Relaxed structures from a DFT study of these cases:
- an O vacancy near the interface of amorphous Al2O3 on amorphous InGa3Zn2O8
- an O vacancy with added 2 H near the interface of amorphous Al2O3 on amorphous InGa3Zn2O8

They can include metastable forms and reference structures, such as a clean host or a free molecule. Learned potentials proposed many of the starting structures, and made any amorphous part.

A periodic cell (Al52Ga30In10O157Zn20, charge +2), relaxed in r2SCAN:
269
Lattice="11 0 0 0 11 0 0 0 25.3497" pbc="T T T"
O 7.881 9.396 0.213
Ga 8.295 3.986 0.332
O 0.296 9.915 0.294
O 5.476 7.113 0.376
In 2.494 3.865 0.469
Zn 7.609 0.35 0.681
Zn 3.686 0.652 0.732
Ga 5.509 5.209 0.939
Ga 3.421 7.3 0.983
Ga 9.587 9.091 0.967
O 5.909 3.223 1.194
O 3.659 5.43 1.165
O 8.924 5.535 1.159
O 1.524 7.732 1.207
In 10.996 6.2 1.34
O 3.07 2.276 1.679
O 8.941 2.889 1.677
O 3.299 10.063 1.702
O 0.377 1.007 1.804
Zn 10.869 2.865 1.775
Zn 1.447 9.687 1.932
O 6.265 0.363 2.114
O 8.995 10.581 2.11
O 0.807 4.434 2.318
O 9.845 7.802 2.366
Ga 6.044 2.093 2.618
O 6.007 5.543 2.736
O 3.971 7.784 2.713
Zn 8.291 6.388 2.869
O 7.206 8.023 2.872
Ga 10.289 0.353 3.191
Zn 8.637 3.683 3.4
Ga 5.633 7.298 3.355
Ga 3.854 9.852 3.424
In 7.274 10.015 3.401
Ga 2.84 2.01 3.458
O 0.369 9.807 3.608
O 0.93 6.693 3.776
O 4.656 2.545 3.852
Zn 4.805 4.583 3.888
O 7.26 2.397 3.965
Ga 10.703 8.047 4.003
O 2.864 0.331 4.098
Ga 1.264 4.805 4.082
Zn 2.781 7.119 4.223
O 9.985 1.843 4.273
O 5.429 9.738 4.345
O 8.623 5.242 4.435
O 1.752 2.943 4.558
O 3.111 5.22 4.635
O 2.954 8.884 4.946
O 8.637 10.64 4.883
O 5.194 7.211 5.137
Zn 1.629 10.334 5.124
Ga 8.296 1.475 5.237
Ga 5.477 2.454 5.573
O 5.879 4.26 5.606
O 9.979 7.895 5.645
Zn 10.646 2.909 5.839
O 0.474 4.689 5.801
Ga 4.613 8.83 5.932
O 6.633 1.144 6.148
Zn 4.713 5.841 6.334
O 8.755 2.801 6.522
In 2.392 3.784 6.506
In 7.74 4.913 6.47
In 9.004 9.471 6.634
O 0.511 10.222 6.625
O 4.021 2.391 6.722
Zn 10.611 6.201 6.729
O 4.462 10.437 6.923
O 6.948 9.111 7.1
O 0.889 2.424 7.38
Ga 6.235 10.78 7.356
O 1.257 6.961 7.471
O 6.194 6.047 7.62
Zn 1.382 0.54 7.712
O 3.578 5.029 7.677
O 4.096 8.016 7.66
Ga 0.782 8.669 7.695
O 9.117 5.678 7.787
O 8.733 0.138 8.008
Ga 4.365 1.844 8.441
O 10.024 8.732 8.364
In 7.941 2.093 8.475
Ga 3.737 9.747 8.571
O 6.023 1.06 8.736
O 6.952 3.907 8.671
Zn 2.806 6.656 8.658
In 6.041 7.816 8.688
O 3.032 0.672 8.824
Ga 5.276 4.784 8.817
O 1.937 9.418 8.87
Ga 0.225 2.685 9.115
O 0.158 0.798 9.544
O 9.524 3.084 9.569
O 4.375 3.252 9.638
Zn 8.559 4.915 9.631
O 5.311 9.607 9.591
Ga 9.521 10.823 9.7
O 1.395 3.913 9.803
O 4.615 6.266 9.829
Ga 9.439 7.743 9.78
O 7.627 7.55 10.005
Zn 1.761 10.975 10.287
Zn 6.26 0.065 10.544
O 8.158 0.835 10.528
O 9.92 6.177 10.525
Ga 2.89 3.282 10.704
O 2.014 6.781 10.7
O 9.875 9.345 10.836
In 0.598 5.321 11.335
O 2.737 9.765 11.327
O 2.438 1.649 11.435
O 7.921 4.215 11.588
Ga 4.09 6.138 11.607
In 9.083 2.477 11.707
Zn 7.246 7.017 11.79
Ga 2.059 8.215 11.872
O 3.096 4.583 12.021
O 5.426 0.43 12.237
O 10.996 3.434 12.211
O 5.814 5.895 12.256
Zn 3.631 0.007 12.469
O 10.412 0.943 12.647
Ga 9.882 9.095 12.649
Ga 1.139 1.528 12.766
O 3.551 7.513 12.803
Al 6.734 4.478 12.864
O 8.214 8.19 12.948
O 0.533 8.219 13.023
O 5.544 3.172 13.128
O 8.033 1.875 13.505
O 0.278 5.593 13.547
O 2.019 0.085 13.588
Ga 6.242 1.432 13.551
Zn 3.746 3.576 13.582
Al 0.349 3.883 13.926
O 1.843 2.831 13.971
O 9.609 10.021 14.176
Ga 9.424 0.974 14.336
O 7.247 5.177 14.385
Al 0.526 7.08 14.445
Ga 7.352 8.925 14.384
Al 3.767 7.553 14.563
O 6.853 10.658 14.58
O 10.411 2.659 14.931
O 4.285 5.87 15.003
O 5.901 7.794 15.033
O 2.111 6.871 15.171
O 3.383 9.254 15.162
Al 2.095 10.555 15.224
O 5.441 1.594 15.309
Al 6.017 5.855 15.379
O 10.355 7.671 15.641
O 3.449 3.624 15.677
Al 1.926 2.691 15.849
O 0.975 4.298 15.882
Al 2.747 5.336 15.87
Al 9.925 9.559 15.882
Al 6.258 0.27 16.127
O 2.412 1.05 16.121
O 0.7 9.919 16.12
O 9.242 0.309 16.173
O 8.181 8.635 16.15
Al 4.918 2.908 16.357
Al 10.129 3.697 16.362
O 9.257 5.22 16.434
O 5.956 4.281 16.532
Al 8.991 6.974 16.561
O 8.493 2.906 16.725
Al 4.014 9.268 16.817
O 5.623 9.838 16.831
O 7.1 6.46 16.897
Al 6.386 8.21 16.88
Al 7.643 4.438 16.978
O 4.403 7.633 17.26
Al 8.492 1.321 17.413
O 2.778 5.401 17.646
O 6.818 0.962 17.677
O 2.937 10.232 17.671
O 4.408 2.046 17.788
O 1.74 2.658 17.851
Al 1.21 9.701 17.86
Al 2.835 1.046 18.035
O 10.516 3.512 18.166
O 1.647 7.986 18.219
Al 3.134 7.012 18.314
Al 1.482 4.411 18.418
O 10.47 9.23 18.368
O 9.21 6.911 18.458
O 0.334 5.745 18.632
O 6.903 8.321 18.576
O 1.077 0.343 18.682
Al 0.144 1.914 18.719
O 7.88 4.806 18.741
O 9.561 1.002 18.759
Al 7.375 6.616 18.835
Al 9.691 5.029 18.915
Al 0.004 7.496 18.92
Al 5.356 1.522 19.198
Al 9.642 10.354 19.477
O 3.634 0.805 19.737
O 4.752 9.149 19.77
Al 6.478 9.596 19.782
O 3.621 6.727 19.968
O 6.132 6.247 20.06
O 6.161 2.873 20.17
O 2.024 4.269 20.172
O 8.188 9.896 20.221
O 6.188 0.396 20.29
O 0.624 1.972 20.403
O 2.04 9.693 20.536
Al 1.083 0.205 20.589
Al 6.118 4.583 20.695
O 9.849 4.853 20.663
O 0.217 7.494 20.689
Al 3.745 10.232 20.723
Al 5.04 7.621 20.893
Al 3.029 5.48 20.999
O 10.505 10.501 20.959
Al 1.442 3.089 21.383
O 6.479 8.648 21.435
Al 6.834 1.668 21.501
O 4.44 4.511 21.483
Al 0.111 5.88 21.596
Al 1.747 8.189 21.603
O 3.604 8.427 21.936
O 8.459 2.419 21.974
O 1.863 6.31 22.014
Al 7.833 9.626 21.95
Al 8.975 4.282 22.143
O 7.277 4.876 22.065
O 1.21 0.374 22.363
O 2.769 2.465 22.375
O 0.447 4.048 22.433
O 4.086 10.992 22.417
O 7.151 0.132 22.699
Al 4.273 3.283 22.725
Al 10.746 10.264 22.734
O 5.774 2.385 22.814
O 9.821 6.017 22.837
O 5.179 6.665 22.792
O 9.242 9.105 22.851
Al 2.664 0.814 23.12
O 0.879 8.839 23.09
Al 6.619 5.862 23.394
Al 4.277 8.018 23.505
Al 5.523 10.886 23.488
Al 8.854 1.824 23.613
Al 9.33 7.492 23.629
O 10.129 0.621 23.957
O 9.344 3.659 23.994
O 7.626 7.179 24.005
Al 0.112 4.025 24.143
O 5.502 9.207 24.083
O 4.184 3.521 24.456
O 2.946 7.97 24.624
O 2.227 0.566 24.765
Al 5.822 2.599 24.774
O 6.668 4.66 24.763
Al 1.122 8.383 24.828
O 5.197 0.892 24.889
O 7.616 1.956 24.873
O 0.976 5.235 25.033
O 0.633 2.649 25.131
O 10.345 7.702 25.05
Al 6.656 8.257 25.066
Al 0.529 0.784 25.315

A periodic cell (Al52Ga30In10O157Zn20), relaxed in r2SCAN:
269
Lattice="11 0 0 0 11 0 0 0 25.3497" pbc="T T T"
O 7.881 9.39 0.193
Ga 8.322 3.939 0.296
O 0.289 9.925 0.279
In 2.504 3.92 0.473
O 5.568 7.186 0.61
Zn 7.58 0.334 0.698
Zn 3.621 0.681 0.735
Ga 9.592 9.111 0.93
Ga 5.529 5.245 0.963
Ga 3.454 7.374 0.994
O 3.678 5.492 1.146
O 8.961 5.51 1.098
O 5.84 3.225 1.21
O 1.534 7.755 1.182
In 0.012 6.217 1.288
O 8.992 2.856 1.627
O 3.026 2.305 1.68
O 3.315 10.055 1.686
O 0.366 0.989 1.806
Zn 10.93 2.866 1.766
Zn 1.449 9.736 1.915
O 8.996 10.582 2.102
O 6.279 0.378 2.16
O 0.839 4.463 2.296
O 9.868 7.814 2.312
Ga 6.054 2.116 2.632
O 6.021 5.541 2.776
Zn 8.303 6.413 2.753
O 3.962 7.814 2.769
O 7.25 8.034 2.98
Ga 10.263 0.382 3.212
Zn 8.742 3.663 3.342
Ga 5.647 7.309 3.358
Ga 3.881 9.848 3.416
In 7.305 10.038 3.447
Ga 2.848 2.039 3.467
O 0.388 9.843 3.597
O 0.96 6.73 3.787
O 7.287 2.478 3.949
O 4.663 2.569 3.863
Zn 4.801 4.606 3.916
Ga 10.721 8.083 3.944
O 2.902 0.346 4.064
Ga 1.289 4.828 4.06
O 9.998 1.944 4.254
O 8.723 5.281 4.297
Zn 2.792 7.157 4.31
O 5.449 9.766 4.363
O 1.766 2.971 4.572
O 3.119 5.247 4.671
O 8.727 10.735 4.862
O 2.993 8.924 5.014
Zn 1.657 10.373 5.095
Ga 8.31 1.562 5.233
O 5.224 7.233 5.169
Ga 5.482 2.471 5.581
O 5.895 4.284 5.621
O 10.025 8.006 5.601
O 0.51 4.747 5.782
Zn 10.683 2.968 5.864
Ga 4.678 8.877 5.958
O 6.655 1.154 6.106
In 7.809 5.04 6.216
Zn 4.808 5.879 6.414
O 8.747 2.909 6.525
In 2.436 3.914 6.525
Zn 10.746 6.363 6.573
In 9.094 9.584 6.646
O 4.014 2.446 6.721
O 0.624 10.341 6.66
O 4.548 10.47 6.975
O 7.046 9.16 7.121
O 0.921 2.548 7.436
O 1.368 7.06 7.418
Ga 6.332 10.832 7.405
O 9.198 5.805 7.52
Zn 1.511 0.696 7.661
O 6.327 6.024 7.651
O 4.228 8.052 7.739
Ga 0.923 8.779 7.691
O 3.655 5.11 7.773
O 8.742 0.233 8.087
O 10.17 8.852 8.34
Ga 4.398 1.915 8.434
In 7.986 2.232 8.506
Ga 3.856 9.794 8.636
O 6.077 1.179 8.713
Zn 2.895 6.761 8.66
In 6.173 7.848 8.733
O 3.088 0.721 8.846
Ga 5.405 4.838 8.934
O 2.064 9.399 8.956
O 7.076 4.005 9.084
Ga 0.285 2.726 9.194
Zn 8.764 5.065 9.201
O 0.203 0.869 9.639
O 9.603 3.257 9.642
O 5.46 9.711 9.624
O 4.433 3.283 9.665
Ga 9.522 0.006 9.802
Ga 9.534 7.961 9.752
O 1.481 3.898 9.966
O 4.892 6.322 9.975
O 7.783 7.526 9.971
Zn 1.84 10.99 10.28
O 10.015 6.308 10.45
Zn 6.268 0.25 10.576
O 8.158 1.057 10.597
O 2.257 6.874 10.701
Ga 3.019 3.255 10.816
O 9.826 9.483 10.91
In 0.723 5.429 11.212
O 2.948 9.842 11.336
O 2.402 1.648 11.513
Zn 8.195 6.407 11.515
Ga 4.18 6.321 11.671
In 9.017 2.689 11.778
Ga 2.173 8.335 11.89
O 3.383 4.619 12.027
O 7.907 4.551 11.974
O 5.305 1.025 12.1
O 10.629 3.853 12.396
Zn 3.691 0.129 12.534
O 5.965 6.518 12.565
Ga 9.807 9.062 12.71
O 10.325 1.093 12.753
Ga 1.111 1.349 12.836
O 8.421 7.797 12.931
O 3.515 7.55 12.979
O 0.584 8.302 12.96
Al 6.731 4.984 13.145
O 1.047 5.68 13.31
Ga 6.174 1.922 13.417
O 5.633 3.681 13.534
Ga 6.654 8.111 13.521
O 7.992 1.941 13.562
O 1.999 10.941 13.619
Zn 3.716 3.954 13.769
O 6.46 9.901 13.763
O 1.62 2.737 13.934
Al 0.52 4.109 13.86
Al 0.759 7.087 14.274
O 9.661 10.003 14.286
Ga 9.325 0.908 14.422
O 7.331 5.646 14.687
Al 3.741 7.543 14.778
O 4.123 5.701 15.003
O 5.517 1.367 15.137
O 5.703 7.597 15.133
O 10.261 7.209 15.181
O 3.395 9.286 15.212
Al 2.008 10.424 15.282
Al 6.433 10.788 15.263
O 2.092 6.949 15.383
O 10.408 2.172 15.537
O 0.903 4.371 15.644
Al 8.662 6.461 15.63
O 3.28 3.426 15.656
Al 5.764 5.801 15.712
Al 9.9 8.957 15.714
Al 1.563 2.591 15.805
O 8.053 0.261 15.895
Al 2.551 5.239 15.88
O 2.17 0.971 16.126
O 8.269 8.201 16.062
O 0.568 9.623 16.094
Al 4.798 2.656 16.226
O 5.771 4.133 16.507
O 5.759 9.793 16.539
Al 9.599 3.316 16.596
O 8.955 4.967 16.569
Al 6.605 8.219 16.78
Al 4.111 9.322 16.861
O 7.951 2.709 17.011
O 6.815 6.334 17.146
O 4.229 7.615 17.179
Al 7.317 4.356 17.337
Al 7.942 1.026 17.507
O 2.693 5.314 17.632
O 2.839 10.161 17.619
O 4.329 1.887 17.714
O 1.498 2.667 17.788
Al 1.092 9.562 17.86
Al 2.682 0.982 17.969
Al 2.988 6.976 18.226
O 10.132 3.343 18.284
O 1.488 7.875 18.253
O 6.55 0.49 18.403
O 9.441 0.745 18.434
O 10.342 9.053 18.379
Al 1.457 4.362 18.491
O 6.967 8.481 18.508
O 0.961 0.249 18.619
O 0.203 5.582 18.594
Al 10.949 1.803 18.662
Al 7.355 6.767 18.935
O 7.632 4.713 19.047
O 9.11 6.733 19.02
Al 10.855 7.345 19.002
Al 9.557 4.941 19.085
Al 5.189 1.466 19.267
Al 9.561 10.245 19.435
Al 6.437 9.934 19.545
O 4.721 9.29 19.571
O 3.392 0.879 19.718
O 3.546 6.747 19.858
O 6.044 6.356 20.064
O 6.065 2.812 20.174
O 2.045 4.245 20.182
O 0.568 1.94 20.315
O 8.064 10.171 20.279
Al 1.109 0.17 20.528
Al 6.21 4.61 20.555
Al 4.987 7.783 20.605
O 2.131 9.698 20.584
O 5.694 0.371 20.667
O 0.279 7.384 20.728
Al 3.845 10.383 20.726
O 9.915 4.663 20.775
O 10.528 10.416 20.857
Al 3.075 5.499 20.974
Al 1.439 3.013 21.344
O 4.488 4.541 21.422
O 6.39 8.658 21.364
Al 6.679 1.665 21.572
Al 1.798 8.155 21.578
Al 0.174 5.783 21.68
O 3.701 8.287 21.859
Al 7.704 9.625 21.935
O 8.35 2.361 21.964
O 7.271 4.883 22.03
O 1.933 6.279 22.051
Al 8.918 4.198 22.169
O 1.134 0.434 22.312
O 2.812 2.432 22.313
O 0.587 4.015 22.472
O 3.975 10.901 22.53
Al 4.252 3.361 22.718
Al 10.711 10.239 22.657
O 7.113 0.132 22.795
O 9.188 9.076 22.751
O 5.729 2.433 22.881
O 9.853 5.972 22.874
O 0.895 8.858 23.049
Al 2.592 0.82 23.115
O 5.078 6.433 23.24
Al 6.635 5.795 23.428
Al 4.288 7.941 23.471
Al 5.456 10.834 23.544
Al 8.745 1.709 23.582
Al 9.329 7.481 23.582
O 10.072 0.565 23.921
O 9.337 3.588 23.932
O 7.636 7.147 23.996
Al 0.1 3.986 24.133
O 5.509 9.143 24.067
O 4.13 3.515 24.463
O 2.967 8.042 24.615
O 2.169 0.572 24.759
Al 5.768 2.593 24.802
O 6.705 4.623 24.806
Al 1.139 8.416 24.8
O 5.169 0.872 24.929
O 7.58 1.95 24.896
O 0.964 5.212 25.014
O 10.356 7.728 24.996
O 0.587 2.626 25.135
Al 6.666 8.224 25.062
Al 0.474 0.78 25.303

A periodic cell (Al52Ga30In10O157Zn20, charge -2), relaxed in r2SCAN:
269
Lattice="11 0 0 0 11 0 0 0 25.3497" pbc="T T T"
Ga 8.388 3.94 0.244
O 7.901 9.407 0.222
O 0.335 9.946 0.283
In 2.533 3.916 0.428
Zn 7.618 0.378 0.729
Zn 3.66 0.686 0.693
O 5.622 7.184 0.691
Ga 9.62 9.129 0.933
Ga 5.558 5.235 0.969
Ga 3.463 7.351 1.008
O 5.81 3.212 1.198
O 3.702 5.477 1.153
O 8.977 5.495 1.151
O 1.548 7.758 1.211
In 0.019 6.221 1.29
O 8.988 2.843 1.61
O 3.033 2.305 1.653
Zn 10.926 2.889 1.708
O 3.329 10.086 1.686
O 0.393 1.014 1.779
Zn 1.468 9.746 1.92
O 6.267 0.367 2.143
O 9.008 10.6 2.11
O 0.826 4.466 2.3
O 9.864 7.829 2.319
Ga 6.021 2.106 2.618
O 6.012 5.505 2.799
Zn 8.324 6.412 2.783
O 3.955 7.817 2.772
O 7.252 8.013 3.034
Ga 10.294 0.406 3.175
Zn 8.712 3.659 3.312
Ga 5.638 7.278 3.339
Ga 2.81 2.029 3.43
Ga 3.868 9.856 3.419
In 7.285 10.025 3.433
O 0.382 9.851 3.592
O 0.937 6.725 3.804
O 4.63 2.542 3.857
O 7.267 2.459 3.921
Zn 4.757 4.578 3.899
Ga 10.711 8.093 3.949
O 2.869 0.347 4.062
Ga 1.258 4.818 4.065
O 9.97 1.909 4.25
O 8.696 5.248 4.319
Zn 2.775 7.15 4.303
O 5.427 9.787 4.377
O 1.742 2.958 4.551
O 3.09 5.236 4.671
O 8.654 10.706 4.883
O 2.964 8.924 4.992
O 5.182 7.221 5.15
Zn 1.637 10.379 5.112
Ga 8.265 1.532 5.206
Ga 5.409 2.448 5.589
O 5.844 4.25 5.617
O 9.954 7.962 5.577
Zn 10.633 2.927 5.849
O 0.462 4.707 5.78
Ga 4.642 8.862 5.949
O 6.604 1.156 6.116
In 7.763 4.999 6.228
Zn 4.744 5.852 6.374
O 8.697 2.873 6.5
In 2.371 3.854 6.531
Zn 10.667 6.316 6.566
In 9.004 9.524 6.626
O 0.549 10.292 6.636
O 3.957 2.405 6.742
O 4.452 10.462 6.972
O 6.93 9.131 7.074
O 1.319 7.025 7.349
O 0.858 2.465 7.402
Ga 6.242 10.812 7.375
O 9.144 5.745 7.557
O 6.263 5.999 7.623
Zn 1.43 0.609 7.706
O 3.612 5.063 7.745
O 4.137 8.028 7.706
Ga 0.842 8.725 7.663
O 8.677 0.165 8.056
O 10.082 8.754 8.301
In 7.906 2.171 8.444
Ga 4.325 1.883 8.464
Zn 2.813 6.698 8.637
Ga 3.759 9.765 8.624
O 6.001 1.127 8.716
In 6.085 7.82 8.689
O 3.01 0.708 8.91
Ga 5.328 4.799 8.888
O 1.959 9.418 8.915
O 6.995 3.955 9.046
Ga 0.225 2.682 9.16
Zn 8.698 5.002 9.267
O 9.514 3.156 9.547
O 0.125 0.824 9.623
O 5.356 9.646 9.606
O 4.372 3.251 9.697
Ga 9.491 7.837 9.731
O 1.46 3.881 9.817
Ga 9.458 10.91 9.765
O 4.785 6.3 9.909
O 7.702 7.555 9.936
Zn 1.724 10.969 10.333
O 9.912 6.203 10.447
O 2.032 6.843 10.541
Zn 6.177 0.153 10.558
O 8.073 0.923 10.565
Ga 2.914 3.235 10.807
O 9.877 9.386 10.847
In 0.662 5.337 11.168
O 2.839 9.813 11.337
Zn 7.768 6.479 11.523
O 2.243 1.713 11.615
In 8.951 2.584 11.679
Ga 4.335 6.167 11.677
Ga 2.206 8.206 11.769
O 8.028 4.478 11.937
O 3.265 4.616 12.005
O 5.167 0.824 12.1
O 10.799 3.509 12.107
O 5.999 6.12 12.446
Zn 3.442 0.18 12.54
Ga 9.966 8.92 12.623
O 10.118 0.965 12.725
Ga 0.862 1.532 12.923
O 3.556 7.433 12.851
O 8.459 7.799 12.876
O 0.679 8.194 12.921
Al 6.812 4.725 13.135
O 0.815 5.537 13.294
Ga 6.025 1.769 13.374
O 7.837 1.924 13.435
O 5.569 3.543 13.448
O 1.797 0.051 13.598
Zn 3.741 4.107 13.761
Al 10.922 4.093 13.802
O 6.988 10.312 13.946
Ga 8.828 0.462 14.064
Ga 7.332 8.498 14.143
O 1.059 2.792 14.247
Al 0.773 6.984 14.237
O 9.738 9.82 14.212
O 7.441 5.464 14.653
Al 3.806 7.501 14.652
O 4.262 5.732 15.018
O 5.846 7.659 15.012
Al 9.193 5.652 15.128
O 3.367 9.271 15.062
O 5.51 1.421 15.177
O 10.27 7.167 15.16
Al 1.983 10.483 15.224
O 2.158 6.838 15.263
Al 6.522 0.009 15.534
O 3.279 3.473 15.558
Al 5.932 5.835 15.664
Al 9.947 8.881 15.743
O 8.199 0.433 15.925
O 8.173 8.525 15.893
Al 1.493 2.554 16.012
Al 2.611 5.209 15.986
O 2.354 0.98 16.092
O 0.62 9.607 16.063
Al 4.821 2.762 16.199
O 0.968 4.364 16.311
O 10.795 1.98 16.514
O 5.904 4.151 16.48
O 5.746 9.818 16.503
Al 9.977 3.531 16.719
Al 4.095 9.341 16.692
O 9.079 5.123 16.811
Al 6.615 8.226 16.783
O 8.236 2.869 17.091
O 4.285 7.68 17.119
O 6.79 6.408 17.169
Al 7.444 4.435 17.358
Al 8.201 1.199 17.524
O 2.947 10.176 17.607
O 4.464 1.959 17.683
O 2.837 5.385 17.715
Al 1.173 9.612 17.82
O 1.815 2.611 17.949
Al 2.823 1.024 17.97
Al 3.083 7.05 18.246
O 6.7 0.586 18.268
Al 1.364 4.404 18.331
O 1.582 7.963 18.267
O 10.379 9.106 18.316
Al 0.091 1.818 18.47
O 10.444 3.543 18.466
O 7.031 8.574 18.46
O 1.056 0.225 18.618
O 9.501 0.804 18.617
O 0.263 5.78 18.637
Al 7.417 6.854 18.92
Al 10.916 7.462 19.035
O 7.678 4.83 19.08
Al 9.638 5.097 19.118
Al 5.312 1.555 19.212
O 9.146 6.879 19.154
Al 6.551 10.091 19.398
Al 9.601 10.246 19.452
O 3.612 0.877 19.677
O 4.919 9.364 19.718
O 3.624 6.87 19.893
O 6.121 2.956 20.108
O 2.001 4.339 20.123
O 6.123 6.481 20.087
O 0.627 1.915 20.269
O 8.098 10.023 20.288
Al 1.099 0.189 20.516
Al 6.284 4.742 20.524
O 5.974 0.514 20.606
O 2.2 9.752 20.603
Al 5.084 7.849 20.721
Al 3.879 10.413 20.715
O 9.925 4.758 20.815
O 0.352 7.489 20.758
Al 3.083 5.537 20.884
O 10.564 10.371 20.876
Al 1.444 3.069 21.244
O 4.523 4.623 21.382
Al 6.725 1.882 21.471
Al 1.871 8.183 21.595
Al 0.23 5.841 21.66
O 6.405 8.556 21.73
O 3.739 8.334 21.927
O 8.39 2.374 21.996
O 7.311 4.917 22.046
O 1.994 6.305 22.035
Al 7.753 9.568 21.961
O 2.842 2.47 22.228
Al 8.97 4.219 22.207
O 1.173 0.424 22.316
O 0.621 4.026 22.45
O 4.082 10.979 22.478
Al 4.268 3.421 22.657
Al 10.776 10.214 22.663
O 5.766 2.499 22.834
O 9.247 9.074 22.784
O 7.257 0.102 22.901
O 9.968 6.059 22.893
Al 2.646 0.869 23.06
O 0.963 8.865 23.082
O 5.103 6.429 23.365
Al 8.568 1.375 23.486
Al 6.677 5.811 23.455
Al 4.335 7.957 23.518
Al 5.523 10.832 23.544
Al 9.369 7.498 23.616
O 10.08 0.52 23.905
O 9.363 3.778 23.963
Al 0.124 4.03 24.103
O 7.689 7.134 24.077
O 5.487 9.185 24.201
O 4.141 3.529 24.412
O 2.215 0.616 24.713
O 2.996 8.031 24.652
Al 5.797 2.639 24.765
O 6.718 4.604 24.817
Al 1.175 8.419 24.821
O 5.199 0.917 24.884
O 7.614 1.953 24.869
O 1.006 5.227 25.023
O 10.386 7.751 25.037
O 0.597 2.646 25.104
Al 6.69 8.227 25.105
Al 0.507 0.8 25.257
